Relaxed structures from a DFT study of the etch step (*Si)3SiBr + H2O(g) → (*Si)2SiBr(OH) + *SiH (H2O breaking the Si-Si back bond) on Si(111), with one H on each top Si atom

They can include metastable forms, forms that only their symmetry keeps from distorting, and reference structures, such as a clean host or a free molecule. Many lattices were held, and may come from another functional. Learned potentials proposed many of the starting structures, and made any amorphous part.

A slab (1 Br, 19 H, 1 O and 54 Si atoms), relaxed in r2SCAN+rVV10 with the first 27 atoms held:
75
Lattice="11.531 0 0 -5.7655 9.9861 0 0 0 27.5" pbc="T T F"
H 1.922 1.11 6
H 5.765 1.11 6
H 9.609 1.11 6
H 0 4.438 6
H 3.844 4.438 6
H 7.687 4.438 6
H -1.922 7.767 6
H 1.922 7.767 6
H 5.766 7.767 6
Si 1.922 1.11 7.496
Si 5.765 1.11 7.496
Si 9.609 1.11 7.496
Si 0 4.438 7.496
Si 3.844 4.438 7.496
Si 7.687 4.438 7.496
Si -1.922 7.767 7.496
Si 1.922 7.767 7.496
Si 5.766 7.767 7.496
Si 0 0 8.28
Si 3.844 0 8.28
Si 7.687 0 8.28
Si -1.922 3.329 8.28
Si 1.922 3.329 8.28
Si 5.766 3.329 8.28
Si -3.844 6.657 8.28
Si 0 6.657 8.28
Si 3.844 6.657 8.28
Si 0 0 10.627
Si 7.689 0.003 10.63
Si 1.921 3.327 10.627
Si 5.77 3.326 10.629
Si 9.607 3.326 10.63
Si -3.84 6.659 10.626
Si 0.002 6.657 10.625
Si 3.845 6.66 10.627
Si -1.921 9.982 10.626
Si 0 2.218 11.415
Si 3.845 2.217 11.404
Si 7.689 2.218 11.433
Si -1.918 5.546 11.408
Si 1.925 5.546 11.408
Si 5.768 5.547 11.404
Si -3.844 8.876 11.414
Si 0.003 8.875 11.41
Si 3.845 8.877 11.416
Si -0.002 2.216 13.765
Si 3.846 2.198 13.753
Si 7.684 2.218 13.792
Si -1.919 5.547 13.755
Si 1.913 5.554 13.761
Si 5.784 5.557 13.754
Si -3.841 8.876 13.764
Si 0.001 8.873 13.756
Si 3.844 8.88 13.767
Si 1.919 1.109 14.529
Si 5.762 1.096 14.538
Si 9.611 1.108 14.541
Si -0.001 4.434 14.528
Si 3.852 4.432 14.459
Si 7.696 4.444 14.533
Si -1.918 7.764 14.52
Si 1.925 7.771 14.53
Si 5.766 7.771 14.529
H 1.932 1.107 16.023
H 5.723 1.059 16.027
H 9.628 1.1 16.034
H -0.008 4.441 16.022
H 7.704 4.491 16.023
H -1.916 7.761 16.015
H 1.916 7.769 16.024
H 5.773 7.762 16.023
Br 3.849 4.426 16.734
H 6.005 3.037 17.526
O 6.813 2.593 17.813
H 7.212 3.21 18.434

A slab (1 Br, 19 H, 1 O and 54 Si atoms), relaxed in r2SCAN+rVV10 with the first 27 atoms held:
75
Lattice="11.531 0 0 -5.7655 9.9861 0 0 0 27.5" pbc="T T F"
H 1.922 1.11 6
H 5.765 1.11 6
H 9.609 1.11 6
H 0 4.438 6
H 3.844 4.438 6
H 7.687 4.438 6
H -1.922 7.767 6
H 1.922 7.767 6
H 5.766 7.767 6
Si 1.922 1.11 7.496
Si 5.765 1.11 7.496
Si 9.609 1.11 7.496
Si 0 4.438 7.496
Si 3.844 4.438 7.496
Si 7.687 4.438 7.496
Si -1.922 7.767 7.496
Si 1.922 7.767 7.496
Si 5.766 7.767 7.496
Si 0 0 8.28
Si 3.844 0 8.28
Si 7.687 0 8.28
Si -1.922 3.329 8.28
Si 1.922 3.329 8.28
Si 5.766 3.329 8.28
Si -3.844 6.657 8.28
Si 0 6.657 8.28
Si 3.844 6.657 8.28
Si 3.844 -0.001 10.625
Si -1.921 3.328 10.629
Si 1.92 3.326 10.628
Si 5.769 3.327 10.627
Si -3.84 6.658 10.626
Si -0.003 6.658 10.627
Si 3.844 6.661 10.629
Si 1.926 9.984 10.63
Si 5.762 9.984 10.629
Si 0 2.217 11.417
Si 3.846 2.219 11.408
Si 7.69 2.216 11.416
Si -1.921 5.545 11.416
Si 1.923 5.547 11.404
Si 5.768 5.547 11.404
Si -3.843 8.878 11.409
Si 0 8.878 11.408
Si 3.845 8.875 11.432
Si -0.001 2.215 13.768
Si 3.846 2.203 13.76
Si 7.693 2.214 13.767
Si -1.921 5.545 13.766
Si 1.909 5.554 13.754
Si 5.785 5.557 13.754
Si -3.841 8.876 13.755
Si -0.001 8.876 13.754
Si 3.847 8.871 13.791
Si 1.921 1.105 14.53
Si 5.773 1.104 14.53
Si 9.612 1.107 14.541
Si 0 4.432 14.531
Si 3.849 4.442 14.457
Si 7.692 4.432 14.531
Si -1.921 7.767 14.52
Si 1.914 7.767 14.53
Si 5.779 7.768 14.538
H 1.928 1.098 16.024
H 5.771 1.092 16.024
H 9.611 1.124 16.035
H 0.008 4.446 16.026
H 7.686 4.443 16.025
H -1.923 7.773 16.015
H 1.866 7.752 16.021
H 5.829 7.754 16.028
Br 3.857 4.432 16.733
H 4.022 6.977 17.548
O 3.959 7.898 17.833
H 3.124 7.937 18.309

A slab (1 Br, 19 H, 1 O and 54 Si atoms), relaxed in r2SCAN+rVV10 with the first 27 atoms held:
75
Lattice="11.531 0 0 -5.7655 9.9861 0 0 0 27.5" pbc="T T F"
H 1.922 1.11 6
H 5.765 1.11 6
H 9.609 1.11 6
H 0 4.438 6
H 3.844 4.438 6
H 7.687 4.438 6
H -1.922 7.767 6
H 1.922 7.767 6
H 5.766 7.767 6
Si 1.922 1.11 7.496
Si 5.765 1.11 7.496
Si 9.609 1.11 7.496
Si 0 4.438 7.496
Si 3.844 4.438 7.496
Si 7.687 4.438 7.496
Si -1.922 7.767 7.496
Si 1.922 7.767 7.496
Si 5.766 7.767 7.496
Si 0 0 8.28
Si 3.844 0 8.28
Si 7.687 0 8.28
Si -1.922 3.329 8.28
Si 1.922 3.329 8.28
Si 5.766 3.329 8.28
Si -3.844 6.657 8.28
Si 0 6.657 8.28
Si 3.844 6.657 8.28
Si 3.851 0.038 10.645
Si 11.517 0.001 10.625
Si 1.917 3.326 10.65
Si 5.76 3.333 10.632
Si 9.603 3.317 10.626
Si 0.035 6.646 10.645
Si -3.792 6.689 10.574
Si 3.841 6.652 10.632
Si 1.912 9.981 10.628
Si 5.829 5.587 11.292
Si -0.01 2.213 11.433
Si 7.675 2.213 11.413
Si -1.912 5.545 11.369
Si -3.841 8.888 11.37
Si -0.009 8.872 11.42
Si 3.832 8.87 11.414
Si 3.836 2.257 11.504
Si 1.949 5.522 11.503
Si 5.845 5.592 13.598
H 4.537 4.832 13.67
Si -1.994 5.533 13.695
Si -3.894 8.82 13.696
Si -0.043 2.195 13.789
Si 7.641 2.189 13.764
Si -0.041 8.853 13.77
Si 3.794 8.851 13.765
Si 3.771 2.169 13.899
Si 1.845 5.51 13.898
Si 1.841 0.996 14.535
Si 9.563 1.082 14.531
Si -0.136 4.426 14.534
Si 7.642 4.414 14.488
Si -1.976 7.735 14.493
Si 5.72 7.736 14.49
Si 5.735 1.074 14.57
Si 1.876 7.757 14.569
Si 3.422 4.194 15.097
O 4.666 4.909 15.946
H 1.795 0.826 16.013
H 9.56 1.081 16.026
H -0.311 4.472 16.011
H 7.64 4.488 15.978
H -2.001 7.719 15.988
H 5.785 7.699 15.979
H 5.804 1.046 16.063
H 1.887 7.827 16.062
H 4.551 4.839 16.901
Br 2.27 3.538 16.996

A slab (1 Br, 19 H, 1 O and 54 Si atoms), relaxed in r2SCAN+rVV10 with the first 27 atoms held:
75
Lattice="11.531 0 0 -5.7655 9.9861 0 0 0 27.5" pbc="T T F"
H 1.922 1.11 6
H 5.765 1.11 6
H 9.609 1.11 6
H 0 4.438 6
H 3.844 4.438 6
H 7.687 4.438 6
H -1.922 7.767 6
H 1.922 7.767 6
H 5.766 7.767 6
Si 1.922 1.11 7.496
Si 5.765 1.11 7.496
Si 9.609 1.11 7.496
Si 0 4.438 7.496
Si 3.844 4.438 7.496
Si 7.687 4.438 7.496
Si -1.922 7.767 7.496
Si 1.922 7.767 7.496
Si 5.766 7.767 7.496
Si 0 0 8.28
Si 3.844 0 8.28
Si 7.687 0 8.28
Si -1.922 3.329 8.28
Si 1.922 3.329 8.28
Si 5.766 3.329 8.28
Si -3.844 6.657 8.28
Si 0 6.657 8.28
Si 3.844 6.657 8.28
Si 0 -0.001 10.627
Si 7.688 0.004 10.63
Si 1.92 3.327 10.628
Si 5.77 3.326 10.629
Si 9.606 3.326 10.63
Si -3.84 6.659 10.626
Si 0.002 6.657 10.625
Si 3.843 6.659 10.628
Si -1.921 9.982 10.626
Si -0.001 2.218 11.415
Si 3.844 2.217 11.403
Si 7.688 2.219 11.434
Si -1.918 5.547 11.407
Si 1.925 5.545 11.412
Si 5.767 5.548 11.403
Si -3.844 8.876 11.414
Si 0.003 8.875 11.41
Si 3.844 8.878 11.417
Si -0.005 2.216 13.765
Si 3.845 2.197 13.752
Si 7.684 2.22 13.793
Si -1.917 5.55 13.753
Si 1.913 5.552 13.768
Si 5.783 5.558 13.753
Si -3.842 8.876 13.764
Si 0.002 8.875 13.756
Si 3.843 8.88 13.768
Si 1.917 1.109 14.528
Si 5.763 1.098 14.537
Si 9.609 1.109 14.543
Si -0.004 4.433 14.531
Si 3.855 4.43 14.461
Si 7.698 4.448 14.53
Si -1.918 7.766 14.519
Si 1.924 7.77 14.533
Si 5.765 7.771 14.529
H 1.926 1.107 16.022
H 5.723 1.062 16.027
H 9.626 1.101 16.036
H -0.023 4.437 16.025
H 7.71 4.501 16.02
H -1.913 7.765 16.014
H 1.915 7.771 16.027
H 5.773 7.76 16.023
Br 3.874 4.413 16.736
H 6.08 3 17.517
O 6.903 2.573 17.786
H 7.352 3.242 18.313

A slab (1 Br, 19 H, 1 O and 54 Si atoms), relaxed in r2SCAN+rVV10 with the first 27 atoms held:
75
Lattice="11.531 0 0 -5.7655 9.9861 0 0 0 27.5" pbc="T T F"
H 1.922 1.11 6
H 5.765 1.11 6
H 9.609 1.11 6
H 0 4.438 6
H 3.844 4.438 6
H 7.687 4.438 6
H -1.922 7.767 6
H 1.922 7.767 6
H 5.766 7.767 6
Si 1.922 1.11 7.496
Si 5.765 1.11 7.496
Si 9.609 1.11 7.496
Si 0 4.438 7.496
Si 3.844 4.438 7.496
Si 7.687 4.438 7.496
Si -1.922 7.767 7.496
Si 1.922 7.767 7.496
Si 5.766 7.767 7.496
Si 0 0 8.28
Si 3.844 0 8.28
Si 7.687 0 8.28
Si -1.922 3.329 8.28
Si 1.922 3.329 8.28
Si 5.766 3.329 8.28
Si -3.844 6.657 8.28
Si 0 6.657 8.28
Si 3.844 6.657 8.28
Si 0.002 0 10.628
Si 7.689 0 10.629
Si -1.921 3.327 10.629
Si 1.92 3.326 10.627
Si 5.769 3.326 10.628
Si -3.839 6.658 10.627
Si -0.002 6.659 10.628
Si 3.844 6.659 10.627
Si -1.921 9.983 10.627
Si 0 2.217 11.418
Si 3.845 2.218 11.407
Si 7.691 2.218 11.418
Si -1.92 5.544 11.416
Si 1.922 5.546 11.406
Si 5.768 5.548 11.405
Si -3.843 8.875 11.415
Si 0.002 8.877 11.416
Si 3.846 8.877 11.415
Si 0.003 2.215 13.769
Si 3.845 2.198 13.758
Si 7.693 2.216 13.769
Si -1.918 5.545 13.767
Si 1.908 5.551 13.757
Si 5.784 5.556 13.756
Si -3.84 8.875 13.764
Si 0.003 8.874 13.767
Si 3.846 8.876 13.766
Si 1.921 1.104 14.537
Si 5.773 1.106 14.533
Si 9.614 1.107 14.534
Si 0 4.43 14.537
Si 3.848 4.435 14.455
Si 7.694 4.433 14.532
Si -1.919 7.764 14.527
Si 1.926 7.767 14.531
Si 5.768 7.77 14.532
H 1.93 1.097 16.029
H 5.767 1.104 16.026
H 9.616 1.107 16.027
H 0.003 4.439 16.031
H 7.691 4.442 16.027
H -1.919 7.765 16.022
H 1.92 7.761 16.024
H 5.773 7.766 16.024
Br 3.874 4.458 16.729
H 1.812 3.136 17.638
O 1.108 2.624 18.056
H 1.07 2.967 18.953
